DFT results

With DFT-r2SCAN, we obtain for Y₂VIr₄Ge₃ (space group P4̄m2) a density of electronic states at ε_F of 0.54 per eV per atom. With r2SCAN+rVV10, we obtain for Ba₂Sr₅Bi₃P₂ (space group I4/mmm) an average Bader volume of Ba of 35.6 Å3, an average Bader volume of Sr of 22.2 Å3, an average Bader volume of Bi of 72.9 Å3 and an average Bader volume of P of 37.1 Å3.